Calculated properties

| formula | case | method | remark | result |
|---|---|---|---|---|
| InAlP2 (P-4m2) with Ge on 12.5% of the In sites (1.4×10²¹ cm⁻³) | ordered alloy, periodic array of neutral dopants, at the undoped r2SCAN lattice, no spin-orbit coupling | LAK on r²SCAN geometries | not checked against measurements | Γ→Z conduction valley energy at fraction 0.21 relative to the conduction band edge (undoped host) 0.137 eV; height of the R conduction valley above the conduction band minimum, undoped host 0.324 eV |
| P-4m2 InAlP₂ doped with 1.4×10^21 cm^-3 S on P sites (6.25% substitution) | ordered-alloy model without spin-orbit coupling, periodic arrangement of neutral dopant atoms, undoped bulk r2SCAN cell dimensions | HSE06 on r²SCAN geometries | not checked against measurements | Γ→Z conduction valley energy at fraction 0.21 relative to the conduction band edge (undoped host) 0.135 eV; Δ energy of the conduction valley 0.21 of the way from Γ to Z above the CBM, doped vs. undoped -0.028 eV; height of the R conduction valley above the conduction band minimum, undoped host 0.323 eV; doped-minus-undoped energy of the conduction valley at R relative to the conduction band edge -0.042 eV |